First-principles data

Calculations on Zr6C2N (No. 136) with r2SCAN yield a density of states within about 0.4 eV of the Fermi energy of 0.579 states/eV per atom.

Calculations on Ir at the Ni position (site 1 of 2) in La4Ni3O8 (No. 69) (1 in 6) with PBEsol yield a density of states within about 0.4 eV of the Fermi energy of 0.417 states/eV per atom, a spin polarization ratio near the Fermi energy of -32.12 %, a total spin magnetic moment of the cell of 3.033 μB and a maximum local spin moment of 1.003 μB.

Calculations on SrMg2Zn2In2 (R-3m) with r2SCAN yield a density of states within about 0.4 eV of the Fermi energy of 0.281 states/eV per atom.

With rVV10, we obtain for Pd3Nb6S16Br2 (Cm) (close pair) a density of states within about 0.4 eV of the Fermi energy of 0.244 states/eV per atom.